amorphous In-Zn oxide (In:Zn = 1:5), O atom (neighbours Zn at 1.97 Å (which has 4 O), Zn at 1.98 Å (5 O), Zn at 2.07 Å (4 O), In at 2.16 Å (5 O); 2.86 Å from the defect) at an O vacancy (charge +2; the missing O was bonded to 2 In and 2 Zn; nearest metals In at 1.8 Å, Zn at 2.2 Å, Zn at 2.5 Å, In at 2.9 Å and Zn at 3.2 Å), 1 eV broadening, energy scale calibrated to ZnO's measured peak
functional: LAK with a full core hole on r2SCAN geometries
remark: such values missed their lab check; a learned potential made the glass
energy of the 5th of 5 peaks in the oxygen K-edge X-ray absorption spectrum: 544.9 eV

amorphous indium gallium zinc oxide with an atomic ratio of In:Ga:Zn = 10:1:1, O atom (neighbours In at 2.01 Å (which has 6 O), In at 2.10 Å (6 O), In at 2.11 Å (6 O)), melt-quench model no. 7, without defects, 1 eV smearing, energy calibration from the experimental ZnO peak position
functional: LAK with a full core hole on r2SCAN geometries
remark: such values missed their lab check; a learned potential made the glass
energy of the 5th of 5 peaks in the oxygen K-edge X-ray absorption spectrum: 546.1 eV